Calculated properties

Task: estimate the LAK on r²SCAN geometries result for an O atom (bonded to 2 In and 2 Zn; 3.42 Å from the defect) at an O vacancy (charge 0; the missing O was bonded to 4 In; nearest metals In at 1.7 Å, In at 1.9 Å, In at 2.1 Å, In at 2.6 Å and Zn at 3.2 Å) in a-InGaZnO (In:Ga:Zn = 5:1:3) (remark: such values missed their lab check; a learned potential made the glass; it may ionize in a larger cell).
Answer: oxygen-17 quadrupolar coupling C_Q -2.48 MHz

Task: estimate the LAK on r²SCAN geometries result for an O atom (bonded to 2 In and 1 Zn; to 2 In and 2 Zn without the defect; 2.62 Å from the defect) at an O vacancy (charge +2; the missing O was bonded to 3 In and 1 Zn; nearest metals Zn at 1.7 Å, In at 2.2 Å, In at 2.3 Å, Ga at 3.1 Å and Ga at 3.3 Å) in amorphous InGaZnO4 (remark: such values missed their lab check; a learned potential made the glass; includes a lasting rearrangement of the glass; the sign means little, as η is near 1).
Answer: oxygen-17 quadrupolar coupling C_Q -4.04 MHz